DFT results

When a (100) slab of SrCa<sub>2</sub>Zn<sub>2</sub> [#65] (6.6 Å film) is calculated with r²SCAN+SOC, the E<sub>vac</sub> − E<sub>F</sub> is 2.66 eV.